crystal & system & functional & remark & result \\
\hline
porous organosilicate glass (SiCOH) with two methyl groups to three Si (modelled as Si27C18O45H54) & one Kr atom, at one cell's bottleneck, centred 3.04 Å from the nearest atom of the undisturbed glass, closest contact Kr to H 3.08 Å & transition-state theory on r2SCAN+rVV10 & not checked against measurements; the glass is a bond-switching model; what the saddle joins is unconfirmed; a lower path may be missing; the top is approximate, as no saddle converged; uncertain by an order of magnitude or more; a real film may be far more permeable & log10(P in mol/m/s/Pa) for the given cell, dilute-gas regime, 25 °C -11.6; log10(P in mol/m/s/Pa) for the given cell, dilute-gas regime, 200 °C -12.1; log10(P in mol/m/s/Pa) for the given cell, dilute-gas regime, 400 °C -12.4 \\
BPSG oxide with atomic ratios B/Si = 3/14 and P/Si = 2/14 (simulation cell Si$_{28}$B$_6$P$_4$O$_{75}$) & one NO molecule, at one cell's bottleneck, in a ring of 5 Si, 3 B, 2 P and 10 O atoms, centred 1.93 Å from the nearest atom of the undisturbed glass, closest contact N to O 2.33 Å & transition-state theory on r2SCAN+rVV10 & not checked against measurements; the glass is a bond-switching model; the search can miss sites where the gas takes an electron or reacts; uncertain by an order of magnitude or more; a real film may be far more permeable & log10(P in mol/m/s/Pa) for the given cell, dilute-gas regime, 25 °C -27.6; log10(P in mol/m/s/Pa) for the given cell, dilute-gas regime, 200 °C -23.0; log10(P in mol/m/s/Pa) for the given cell, dilute-gas regime, 400 °C -20.7; log10(P in mol/m/s/Pa) for the given cell, dilute-gas regime, 900 °C -18.1 \\